Calculated properties

Crystal	Space group	Method	Result
C18H14ClNO3	P21, #4	r²SCAN+rVV10 shifted to the HSE06 gap	refractive index at 589 nm (at 41° from c) 1.73; refractive index at 589 nm (along b) 1.85; refractive index at 589 nm (at 44° from a) 1.86
Mn3 O8 Zn2	P63mc, #186	r²SCAN+U shifted to the HSE06 gap	refractive index at 589 nm (across c) 2.59; refractive index at 589 nm (along c) 2.36